Simulation summary

At the LDA level, a sheet of Se₄SnTa (P2/m) (1 layer thick) shows an energy of cleavage of 0.35 J/m².
At the MACE-MPA-0+D3(BJ) (machine-learned potential) level, a sheet of BiSbSeTe₂ (P2₁/m) (2L) shows an energy of cleavage of 0.43 J/m².
At the PBE+D3(BJ) level, a sheet of MgSn3O4 (Pmm2) (2 layers) shows an energy of cleavage of 0.49 J/m².
According to rev-vdW-DF2, a sheet of 2H-WTe2 (P63/mmc) (1 layer) has an energy of cleavage of 0.37 J/m².
At the LDA level, a sheet of SeTeW (Pm) (1 layer thick) shows an energy of cleavage of 0.31 J/m².
According to PET-OMat-S+D3(BJ) (machine-learned potential), a sheet of GaInSe₂ (P3m1) (3L) has an energy of cleavage of 0.30 J/m².
According to PBE+D3(BJ), a sheet of epsilon-indium(II) selenide (1 layer thick) has an energy of cleavage of 0.31 J/m².
At the r2SCAN+rVV10 level, a sheet of GST-124 (R3m) (1 layer thick) shows an energy of cleavage of 0.32 J/m².
According to rev-vdW-DF2, a sheet of rhombohedral molybdenum(IV) sulfide (1 layer thick) has an energy of cleavage of 0.37 J/m².
According to optB88-vdW, a sheet of 1T-hafnium disulphide (P3̄m1) (3L) (remark: doubtful: the cell isn't fully relaxed) has an energy of cleavage of 0.41 J/m².
At the PET-OMat-S+D3(BJ) (machine-learned potential) level, a sheet of MoS₄W (Cm) (1 layer thick) shows an energy of cleavage of 0.50 J/m².
At the PET-OMAD-S+D3(BJ) (machine-learned potential) level, a sheet of Sb2SeTe2 (R3m) (2 layers) shows an energy of cleavage of 0.82 J/m².
According to optB88-vdW, a sheet of AsClCuSc (R3m) (2L) has an energy of cleavage of 0.39 J/m².
According to PET-OMAD-S+D3(BJ) (machine-learned potential), a sheet of SSe₅Sn₃ (R3) (1 layer thick) has an energy of cleavage of 0.57 J/m².
According to PET-OMAD-S+D3(BJ) (machine-learned potential), a sheet of ScNbP2Br2 (Pm) (1 layer) has an energy of cleavage of 0.63 J/m².
At the PBE+D3(BJ) level, a sheet of antimony(III) selenide (Pnma) (1 layer thick) shows an energy of cleavage of 0.55 J/m².
At the PBE+D3(BJ) level, a sheet of F₂PbS₂Zr (P4mm) (2L) (remark: doubtful) shows an energy of cleavage of 1.05 J/m².
According to PBE+D3, a sheet of tetragonal barium tin tetrafluoride (2L) has an energy of cleavage of 0.21 J/m².
At the LDA level, a sheet of SeSiZn₃ (P3m1) (2L) shows an energy of cleavage of 0.46 J/m².
At the vdW-DF2 level, a sheet of MoTe₄W (Pmma) (1 layer thick) shows an energy of cleavage of 0.26 J/m².
According to rev-vdW-DF2, a sheet of Cl₂O₂PbSn (Pc) (1 layer thick) has an energy of cleavage of 0.16 J/m².
At the rev-vdW-DF2 level, a sheet of orthorhombic germanium monoselenide (1 layer thick) (remark: doubtful) shows an energy of cleavage of 0.46 J/m².
According to LDA, a sheet of alpha-stannous oxide (P4/nmm) (4L) has an energy of cleavage of 0.58 J/m².
According to PET-MAD-S 1.6+D3(BJ) (machine-learned potential), a sheet of TiSn4S10 (C2/m) (2 layers) has an energy of cleavage of 0.35 J/m².
According to PBE+D3(BJ), a sheet of HfSTe (P3m1) (4L) has an energy of cleavage of 0.46 J/m².
According to r2SCAN+D3(BJ)-ATM, a sheet of WVS4 (C2/m) (2 layers) has an energy of cleavage of 0.37 J/m².
According to r2SCAN+D3(BJ), a sheet of WMoS2Te2 (Cm) (1 layer) has an energy of cleavage of 0.40 J/m².
According to PBE+D3(BJ), a sheet of BiS₃Sb (C2/m) (2L) has an energy of cleavage of 0.35 J/m².
According to PBE+D3(BJ), a sheet of Cl₂N₂SbV (R3m) (2L) has an energy of cleavage of 0.30 J/m².
According to rVV10, a sheet of carbon (Fmmm) (4L) has an energy of cleavage of 0.46 J/m².
According to PET-OMat-S+D3(BJ) (machine-learned potential), a sheet of 2H-SSeW (4L) has an energy of cleavage of 0.59 J/m².
According to MACE-MPA-0+D3(BJ) (machine-learned potential), a sheet of rhombohedral bismuth iodide (1 layer thick) has an energy of cleavage of 0.20 J/m².